First-principles data

Q: What does r2SCAN+rVV10 give for the Wulff shape of antipolar orthorhombic (Pbca) ZrO2 (long axis a, bare, built from the faces (001), (010), (011), (100), (201), (210), (211)) (remark: not checked against measurements)?
A: The area share of the (210) faces is 0.0 %.